First-principles data

AlP (space group F-43m), Tl on Al's site at the intrinsic stacking fault on (111), charge 0 | PBEsol on rescaled r2SCAN geometries (VASP) (remark: not checked against measurements) | segregation energy (on the site nearest the fault plane, negative if bound): -0.002 eV | segregation energy (on the lowest site near the fault, negative if bound): -0.018 eV
Ru(0001) with a quarter monolayer of atomic oxygen adsorbed at hcp hollows in a (2×2) arrangement, Cl atom (in ClMoO2; bonded to Mo, and to Ru of the surface) of the adsorbed product of the step MoO2Cl2 → MoO2Cl* + Cl*, coverage 0.99 × 10¹⁴ cm⁻² | r2SCAN on r2SCAN+rVV10 geometries (remark: the product may have lower forms) | Bader charge of Cl (ground state): -0.49 e | Bader charge of Cl (with the core hole, counting its charge): 0.00 e | adsorbate's gain of Bader electrons with the core hole (which overstates the charge transfer): 0.67
gas-phase dissociative electron attachment e⁻ + Ge(dmamp)2 → Ge(dmamp)⁻ (rearranged) + dmamp, dmamp: 1-dimethylamino-2-methyl-2-propoxo | ωB97M-V//ωB97X-D3(BJ) (remark: not checked against measurements) | thermochemical threshold energy at 0 K: 4.06 eV
Mo(110) (clean surface), reaction MoOCl4 → MoOCl4* (between the inhibitors) at a full inhibitor layer of butanal (bound by butanal → C4H7O* + ½ H2; 5.9 per nm²), less one molecule per cell,, A = 1.54 nm², P = 10 Pa | transition-state theory on rev-vdW-DF2//r2SCAN+rVV10 (remark: not checked against measurements; from a constrained structure, not a true saddle; the adsorbed precursor is ionized, so this holds only at about one per cell; the top may be a constrained point on the way into the layer; with estimated vibrations) | Arrhenius activation energy of the reaction from the adsorbed state (400 °C): 0.84 eV | log10 of the rate constant of the reaction from the adsorbed state in s⁻¹ (400 °C): 6.3 | log10 of the forward rate per site in s⁻¹, ignoring the reverse reaction (400 °C): 4.0
AlMe3 adsorbed on bare AlN(10-10), coverage 1.08 per nm², intact | rev-vdW-DF2//r2SCAN+rVV10 (remark: not checked against measurements; at best metastable, as a reacted form is lower in r2SCAN+rVV10) | adsorption energy (against half a free Al2Me6 molecule): -2.27 eV
In₂O₃ in the amorphous state, In atom (bonded to 5 O; to 6 O without the defect; 2.74 Å from the defect) at interstitial H (charge +1; as a hydroxyl; nearest metals In at 2.5 Å, In at 2.6 Å, In at 2.7 Å, In at 2.7 Å and In at 2.7 Å) | r²SCAN (remark: not checked against measurements; a learned potential made the glass; without the cell's charged background, about 0.2 eV higher per unit of positive charge; with the core hole its sign may differ) | initial-state In 1s binding-energy shift (relative to its element's mean in the defect-free film): 0.23 eV | initial-state In 1s binding-energy shift (relative to the same atom without the defect): 0.11 eV
bare W(110) slab, Si atom (in C3H7Si; bonded to C, and to 4 W of the surface) of reacted Si(nPr)Cl3 (split into C3H7Si (on W) and 3 × Cl (on W)), coverage 0.88 × 10¹⁴ cm⁻² | r2SCAN+rVV10 (remark: other products may be lower) | bond length Si-C: 1.89 Å | shortest bond length Si-W (to the surface): 2.43 Å | longest bond length Si-W (to the surface): 2.84 Å | height above the adsorbate-free surface's top heavy atom: 1.8 Å
a-In–Ga–Zn–O with cation ratio In:Ga:Zn = 2:2:1, Ga atom (bonded to 4 O at 1.84 to 1.85 Å), pristine, quenched model 4 | LAK on r2SCAN geometries (remark: such values missed their lab check; a learned potential made the glass) | quadrupole coupling C_Q of ⁷¹Ga: -12.8 MHz
InGaZnO4 (space group P2/m), Co on Ga's site, with its cations ordered, in its lowest form at each charge | HSE06 (remark: the spin is unsure; the supercell may bias an open shell's anisotropy; not checked against measurements) | slope of the formation energy with tensile biaxial strain in the (001) plane (charge +1, Fermi level at the valence band top): -3 meV/% | slope of the formation energy with tensile strain under uniaxial stress along [100] (charge +1, Fermi level at the valence band top): -13 meV/%
tetragonal (P42/nmc) HfO2 with La on 6.25% of the cation sites, compensating vacancies on 1.56% of the O sites and uncompensated vacancies on 1.56% of the O sites, stress-free, one quasi-random Hf30La2O62 cell | HSE06 (remark: the same calculation in r2SCAN+rVV10 missed its lab check; the tetragonal cell is distorted, and is tetragonal only on average) | mean static permittivity (at fixed strain): 34.0 | lowest principal static permittivity (at fixed strain): 23.9 | middle principal static permittivity (at fixed strain): 31.3 | highest principal static permittivity (at fixed strain): 46.9
Si2Cl6 adsorbed on Si-terminated PtSi(011) (axes b < a < c) | optB88-vdW//rev-vdW-DF2 (remark: the same calculation in rev-vdW-DF2 missed its lab check on binding energies) | harmonic free energy of adsorption at 10 Pa (200 °C): 0.63 eV | harmonic free energy of adsorption at 10 Pa (300 °C): 0.88 eV | harmonic free energy of adsorption at 10 Pa (400 °C): 1.14 eV
gas-phase dissociation GeMe(NH2)3 → GeMe(NH2)2 + NH2 | ωB97M-V//ωB97X-D3(BJ) (remark: not checked against measurements) | bond dissociation energy at 0 K: 3.75 eV